Simulation summary

gas-phase reaction SiI3OCH3 → SiHI3 + HCHO by r2SCAN-D4//PBE0-D3(BJ) (remark: the same calculation in ωB97M-V missed its lab check on main-group barriers) => ΔH‡_298 (single step) 307.2 kJ/mol
amorphous InGaZnO4, O atom (bonded to 2 Ga and 2 Zn; 3.88 Å from the defect) at an O vacancy holding two H (charge 0; as two H on metals; the missing O was bonded to 3 In and 1 Ga; nearest metals Ga at 1.7 Å, In at 2.1 Å, In at 2.3 Å, In at 2.6 Å and Zn at 3.4 Å) by r²SCAN (remark: not checked against measurements; a learned potential made the glass; with the core hole its sign may differ) => O 1s binding energy shift in the initial-state approximation, relative to the O mean in the pristine film -0.05 eV, initial-state O 1s core-level shift (CLS) from the same atom's binding energy in the pristine structure 0.10 eV
defect complex of an oxygen vacancy and an added hydrogen atom near the a-SiO2/a-InGaZnO4 heterointerface (model 2), 3.2 Å into the a-InGaZnO4 from interface 1 by r²SCAN (remark: one site in one model; a metastable level in HSE06; the glass itself may hold the carrier; the passivant doesn't stay bonded at the defect; includes a wider rearrangement of the stack; the same calculation in HSE06 missed its lab check) => thermodynamic charge-state transition energy (+2/+1) measured from the valence band top of amorphous InGaZnO4 0.52 eV
amorphous Si3N4 with 4.3 NH2 and 4.3 NH per nm², reaction N-H* + AlCl3 → N-AlCl2* + HCl, 1.16 nm² cell, gas at 10 Pa by transition-state theory on HSE06-D3(BJ)//r2SCAN+rVV10 (remark: not checked against measurements; its edge-sharing tetrahedra may be unusually reactive; one patch of a glass that a learned potential made; the adsorbed by-product has given its proton to another atom; the slab has a lower form) => k_B T² d ln k_des/dT for the gaseous product at 250 °C 0.86 eV, log10 of the desorption rate constant of the gaseous product in s⁻¹ at 250 °C 8.2
single O atom inserted into amorphous W4N, single cell, lowest-energy site, W neighbors at 2.08, 2.09, 2.14 and 2.14 Å by r²SCAN (remark: a most stable site has a host atom moved to another place, and a lower one may have been missed; a learned potential made the glass) => lowest of the three O vibrational frequencies with host atoms fixed 442 1/cm, O local vibrational mode (LVM) frequency (middle of three, fixed host) 509 1/cm, frequency of the highest of three localized O vibrations with the host held fixed 550 1/cm
amorphous indium gallium zinc oxide with an atomic ratio of In:Ga:Zn = 1:1:2, O atom (neighbours Zn at 1.89 Å (which has 3 O), Zn at 1.95 Å (4 O), In at 2.14 Å (5 O); 3.33 Å from the defect) at an O vacancy (charge +1; the missing O was bonded to 1 In, 1 Ga and 2 Zn; nearest metals Zn at 1.8 Å, Zn at 2.1 Å, In at 2.1 Å, Ga at 2.4 Å and Zn at 3.5 Å) by r²SCAN (remark: not checked against measurements; a learned potential made the glass; it may ionize in a larger cell; this form is never the stable one in HSE06) => ¹⁷O isotropic hyperfine coupling constant -43.0 MHz, principal ¹⁷O HFCC (smallest in magnitude) -33.5 MHz, ¹⁷O hyperfine principal value (intermediate in magnitude) -33.9 MHz, ¹⁷O hyperfine principal value (largest in magnitude) -61.7 MHz
the gas-phase dissociative electron attachment e⁻ + SnMeBr2 → SnMeBr + Br⁻ by CCSD(T)//ωB97X-D3(BJ) (remark: not checked against measurements) => E_th (thermochemical, 0 K) -1.33 eV
the aqueous cleavage of the Si-O bond of Si(OH)3-OSi(OH)3 (a cluster model of SiO2) by OH⁻, no further explicit waters, etchant at 1 mol/L, associative path by r2SCAN-D4/SMD//B3LYP-D4 (remark: this method missed its lab check; the change with temperature is unreliable; with so few waters the separated reactants lie too high, so the etchant seems too reactive) => log10 of the per-bond transition state theory rate in s⁻¹ at 80 °C in 1 M etchant 6.8
ZnO (P63mc) with Sb on 2.78% of the Zn sites (1.2×10²¹ cm⁻³), periodic array of neutral dopants, at the undoped r2SCAN lattice, site symmetry 3m, no spin-orbit coupling by TASK on r2SCAN geometries (remark: not checked against measurements; another form is close in energy, and other methods may prefer it) => Fermi-surface band velocity as a fraction of the undoped band's, corrected for folding by the dopant superlattice 0.84, spectral weight of the unfolded band at the Fermi surface 73 %, Sb character of the band at the Fermi surface 8.2 %, host band weight on the substitution site before doping (at the Fermi surface) 1.2 %
β-Ga2O3 (C2/m), N on O's site next to a vacancy of O, charge +2, spin 1/2, on the O site with 4 Ga at a mean 2.01 Å and the O site with 3 Ga at a mean 1.87 Å, about C1 symmetry, nucleus: O with 3 Ga at 1.84 to 1.96 Å, 2.96 Å from the atom with the most spin by r2SCAN on HSE06 geometries (remark: in a test radical the isotropic part was over 25% off the all-electron value) => ¹⁷O A_iso -5.58 MHz, A_dip(¹⁷O) (A∥ = A_iso + 2A_dip) -5.08 MHz
α-cristobalite SiO2(101) with 4.9 Si-H per nm², etch step (*O)3SiH + HF(g) → (*O)3SiF + H2(g) (HF replacing H), supercell cross-section 1.63 nm² by HSE06-D3(BJ)//r2SCAN+rVV10 with a ωB97M-V cluster correction (remark: not checked against measurements) => adsorption energy ΔE_ads of the unreacted species (more negative = more strongly bound) -0.25 eV, energy of reaction for infinitely separated reactants and products -1.41 eV, reaction energy ΔE_r (free reactants to adsorbed products, desorption excluded) -1.49 eV, desorption energy of the gas-phase product 0.07 eV
Al(CH3)2 adsorbed on Al/Ni-terminated NiAl(110) precovered with 6.4 CH per nm², 0.94 nm² cell by optB88-vdW//rev-vdW-DF2 (remark: the same calculation in rev-vdW-DF2 missed its lab check on clean surfaces; the layer has a lower arrangement that the search missed) => energy of formation from Al(s), CH4(g) and H2(g) -0.22 eV, shift in adsorption energy vs. the clean surface (positive if weaker) -0.29 eV
gas-phase dissociation HfCp2H2⁺ (rearranged) → HfCp2H⁺ + H by ωB97M-V//ωB97X-D3(BJ) (remark: not checked against measurements) => 0 K dissociation energy 1.93 eV
In-Zn-O in the amorphous phase (In:Zn at. ratio 1:1), O atom (bonded to 4 In; 2.27 Å from the defect) at interstitial H (charge -1; as a hydroxyl; nearest metals Zn at 2.2 Å, Zn at 2.4 Å, In at 2.6 Å, In at 2.6 Å and In at 2.7 Å) by HSE06 on r2SCAN geometries (remark: such values missed their lab check; a learned potential made the glass; metals trap two of the electrons, and in HSE06 such forms are almost never as stable as charge +1; includes a lasting rearrangement of the glass) => C_Q (e²qQ/h) of ¹⁷O -2.22 MHz
amorphous TiO2 with 4.1 OH/nm², MoCl5 adsorbed on a full inhibitor layer of (dimethylamino)trimethylsilane (bound by SiMe3(NMe2) + H* → SiC3H9* + C2H7N; 3.4 per nm²), simulation cell cross-section 1.46 nm² by transition-state theory on optB88-vdW//r2SCAN+rVV10 (remark: not checked against measurements; one patch of a glass that a learned potential made; with estimated vibrations) => decadic logarithm of the molecular desorption rate constant in s⁻¹ at 250 °C 11.1, decadic logarithm of the molecular desorption rate constant in s⁻¹ at 400 °C 12.3, decadic logarithm of the molecular desorption rate constant in s⁻¹ at 550 °C 13.1
In-Zn-O in the amorphous phase (In:Zn at. ratio 2:1), O atom (bonded to 3 In and 1 Zn; 3.91 Å from the defect) at interstitial H (charge -1; as H on metal; nearest metals Zn at 1.7 Å, In at 1.8 Å, Zn at 3.0 Å, In at 3.2 Å and In at 3.3 Å) by HSE06 on r2SCAN geometries (remark: such values missed their lab check; a learned potential made the glass; usually not the lowest form at this charge; the sign means little, as η is near 1) => C_Q (e²qQ/h) of ¹⁷O -1.73 MHz
SrRuO3/t-BaTiO3 (P4mm)/SrRuO3 (001) junction with RuO2-terminated electrodes at zero bias (short circuit), 17 cation planes thick, ending in BaO, cubic perovskite SrRuO3 strained to fit the film, abrupt single-domain model, with Ca in place of all the outermost cations at its top interface, at the top electrode by LDA on r2SCAN+rVV10 geometries (remark: the same calculation in r2SCAN+rVV10 missed its lab check; sensitive to spin; a band edge may be pinned at the Fermi level; a band edge is near the Fermi level in r2SCAN+rVV10, so carriers may spill into the film; includes any change in the interface's bonding) => n-type Schottky barrier for P away from the electrode relative to P toward it 0.64 eV
Lu-Au compound LuAu2 (I4/mmm), cell and coordinates from the r²SCAN meta-GGA by r2SCAN + Boltzmann transport with a constant relaxation time (remark: this method missed its lab check on Hall coefficients for a constant mean free path) => ordinary low-field Hall coefficient R_H for B ∥ a at 295 K (negative for electrons) -3.67 ×10⁻¹⁰ m³/C, low-field ordinary R_H (295 K, H ∥ c) 1.02 ×10⁻¹⁰ m³/C, directional mean of the ordinary Hall coefficient for ω_cτ ≪ 1 at 295 K (R_H < 0 for electrons) -2.10 ×10⁻¹⁰ m³/C
otherwise clean Si(001)-2×1, with one C atom in the nearest like top site that isn't bonded to the site, reaction GeH3* → GeH2* + H* (decomposition of an adsorbed fragment; the group's H moves to a surface Si atom that is three or more bonds from its site, and its Ge atom bonds to a surface Si atom that is bonded to its site) at the two atoms of one dimer (Si-GeH3 and Si-H), 2.36 nm² cell by RPBE//r2SCAN+rVV10 (remark: r2SCAN+rVV10 missed its lab check on barriers; a bare dimer is flat rather than buckled in some state; a higher saddle may lie on the way; a spin crossing wasn't calculated; a structure isn't fully relaxed) => reaction barrier 0.97 eV, reverse activation energy 0.53 eV
gas-phase oxidative addition of NH3 to MoCl4 to form MoH(NH2)Cl4 by PBE0-D3(BJ)//ωB97X-D3(BJ) (remark: the same calculation in ωB97M-V missed its lab check on activation energies) => activation enthalpy at 298 K relative to the separated reactants on the triplet surface 246.0 kJ/mol
pristine W(110), reaction NMe3 → C3H8N* + H* (by C-H scission; NMe3 = trimethylamine), surface cell area 1.13 nm², p = 10 Pa by transition-state theory on optB88-vdW//r2SCAN+rVV10 (remark: r2SCAN+rVV10 missed its lab check on sticking probabilities) => E_a(from adsorbed state, 250 °C) in the Arrhenius rate law 0.52 eV, log10 of the rate constant from the adsorbed state in s⁻¹ at 250 °C 7.5, log10(k_rev/s⁻¹) at 250 °C 0.3, log10 γ (γ = reaction probability per collision) at 250 °C 0.0
molybdenum (Mo) (Im-3m), B atoms randomly occupying interstitial sites, N_defects/N_sites = 6.0/100 by r2SCAN on PBEsol geometries => DOS at E_F 0.61 states/(eV atom)
OH⁻-mediated Si–N bond breaking in the Si(OH)3-NH2 cluster model of silicon nitride in water, explicit solvation by 4 further H2O, 1 mol dm⁻³ etchant, by an associative mechanism by DLPNO-CCSD(T)/CBS//B3LYP-D4 plus ωB97M-V/SMD solvation (remark: this method missed its lab check; the change with temperature is unreliable; ωB97M-V's Si-N barriers are far below those from measured etch rates) => log10 of the per-bond transition state theory rate in s⁻¹ at 80 °C in 1 M etchant 4.9
Σ57 (871)[-111] symmetric tilt grain boundary in fcc Rh by PBEsol + Landauer transport (remark: the same calculation in r2SCAN missed its lab check; a lower structure may exist) => specific resistance (resistance × area) 0.249 fΩ m², average probability of electron reflection 36.4 %, area-normalised Landauer conductance, G/A 1.464 ×10¹⁵ S/m²
bare α-Al2O3 (0001) substrate, intact adsorbed NMe3, surface coverage 0.73 nm⁻² by r2SCAN on r2SCAN+rVV10 geometries => vacuum level with the adsorbate relative to that of the adsorbate-free surface -0.67 eV
rhombohedral lanthanum aluminium oxide, La-site vacancy, q = -3 by r²SCAN (remark: such values missed their lab check) => initial-state O 1s core-level shift (CLS) in binding energy vs. pristine bulk, mean over 3 atoms 2.7 Å from the defect centre -0.69 eV, initial-state O 1s core-level shift (CLS) in binding energy vs. pristine bulk, mean over 6 atoms 2.8 Å from the defect centre -0.53 eV, initial-state O 1s core-level shift (CLS) in binding energy vs. pristine bulk, mean over 3 atoms 2.9 Å from the defect centre -0.41 eV
2×1-reconstructed clean Si(001), reaction BH3(g) → BH2* + H* (dissociative adsorption) at the two atoms of one dimer (bare Ge and bare Ge), periodic surface cell, 2.36 nm² by rev-vdW-DF2//r2SCAN+rVV10 (remark: not checked against measurements) => E_ads of the unreacted molecule (negative = bound) -1.25 eV, energy change on going from the separated reactants to the product -1.29 eV
a shorted capacitor of polar (Pca21) Hf0.5Zr0.5O2 (001) between C-ended TiC(111) electrodes, 8 cation planes thick, ordered alloy, rock-salt TiC strained to fit the film, single domain, polarization counted from cubic fluorite by RPBE on r2SCAN+rVV10 geometries (remark: the same calculation in HSE06 missed its lab check; an electrode reconstructed; an interface reacted) => n-type SBH (polarization away from the interface) 1.81 eV, E_C − E_F at the interface that the polarisation points towards 2.02 eV, hole injection barrier at the electrode from which the polarization points away 2.40 eV, hole barrier Φ_h at the interface with positive bound polarization charge 2.18 eV
amorphous HfO2 with 6.7 OH per nm², C atom (bonded to H and 2 N; C-N 1.33 to 1.34 Å) of intact adsorbed 1,2,4-triazole, coverage 0.84 per nm² by r2SCAN on r2SCAN+rVV10 geometries (remark: one small patch, and a learned potential made the glass; less sure, as electrons probably drifted into a level that the hole pulls down) => QTAIM charge of C in the presence of the core hole, including the hole's charge -0.21 e, increase in the adsorbate's Bader electron population with the core hole (an overestimate of the charge transfer) 0.17
In-Ga-O in the amorphous phase (In:Ga at. ratio 1:2), O atom (bonded to 1 In and 2 Ga at 1.84 to 2.10 Å), defect-free, melt-quenched sample 1 by LAK on r2SCAN geometries (remark: such values missed their lab check; a learned potential made the glass) => C_Q (e²qQ/h) of ¹⁷O 4.16 MHz
the gas-phase dissociative ionization e⁻ + InCl2(NMe2) → InCl2⁺ + NMe2 + 2 e⁻ by B2GP-PLYP-D3(BJ)//ωB97X-D3(BJ) (remark: not checked against measurements) => E_th (thermochemical, 0 K) 10.54 eV
MgO/BeO superlattice (rock salt, (110) orientation), period of 2 + 1 cation planes, relaxed to zero stress by HSE06 on r2SCAN+rVV10 geometries (remark: not checked against measurements) => formation energy from 0.667 MgO (rock salt) + 0.333 BeO (wurtzite) 301.6 meV per formula unit